surface reaction CH₃CH₂C(O)CHCHCHC(ads) + O(ads) → CH₃CH₂C(O)CHCCHC(ads) + OH(ads) on Ru(0001) | harmonic transition-state theory on RPBE//rev-vdW-DF2 | log10 of the forward rate constant in site⁻¹ s⁻¹ at 200 °C and unit coverages: -3.8 | log10 of the forward rate constant in site⁻¹ s⁻¹ at 300 °C and unit coverages: -0.8 | log10 of the forward rate constant in site⁻¹ s⁻¹ at 400 °C and unit coverages: 1.2 | log10(k_rev/s⁻¹) at 300 °C, per site at unit coverages: 3.0